Computed values

Within r2SCAN meta-GGA, Tl2BaSnTe4 (I-42m) is found to have a D_calc of 6.68 g/cc, an energy relative to competing phases of 5 meV atom⁻¹ and a cohesive energy of 3.09 eV atom⁻¹.
Within r2SCAN+rVV10, NbBi3O8 (Pc, #7) is found to have a D_calc of 8.38 g/cc, an energy relative to competing phases of 14 meV atom⁻¹ and a cohesive energy of 4.82 eV atom⁻¹.